Q: What does PBEsol on r2SCAN+rVV10 geometries give for Mg in place of Ga at the 180° domain wall on (21-30) in wurtzite GaN (an IDB* with a kink every 2½ cells, whose step moves those kinks, charge -1, one defect per 87 Å² of wall) (remark: not checked against measurements; uncorrected for its images' field, which can attract the wall)?
A: The defect–domain-wall binding energy (positive = attractive) is 0.080 eV and the absolute domain-to-domain energy difference of the defect is 0.000 eV.

Task: estimate the r2SCAN+rVV10 result for Sr-doped wurtzite ZnO with Sr on 8.33% of cation sites (fully relaxed, one Zn44Sr4O48 SQS, uniform switching through the layered hexagonal (P6_3/mmc) structure).
Answer: average anion displacement during polarization switching, measured against the cations 1.228 Å and Z* of an anion averaged over its travel -2.00 e